First-principles data

r²SCAN predicts that a random solid solution of Ba₃V₀.₅As₁.₅O₈ in R-3m has a mixing energy of -0.5 meV/atom, an interaction parameter of -0.018 eV per shared site, a density of 5.47 g/cm³ and a volume above Vegard's law of 0.0 %.